{"formula": "InP", "case": "O-for-P substitution paired with a Sn-for-In substitution, charge 0, C3v symmetry", "xc": "PBEsol at r²SCAN's lattice", "O–In separation averaged over 3 neighbours of the defect's oxygen atom (64-site supercell, single-k-point sampling) [angstrom]": 2.191}